Computed values

Crystal; Space group; Theory; Formation energy [eV per atom]
Ag2GeO2F2; C2/m, no. 12; r2SCAN; -1.42